Computed values

Nb solute atom in the [001]-tilt Σ5 (210) symmetric grain boundary of bcc Mo, one solute atom per 0.89 nm² / r²SCAN (remark: not checked against measurements) / free-surface segregation energy from a substitutional site in bulk Mo (negative if bound) (solute left where the cleavage finds it) -0.18 eV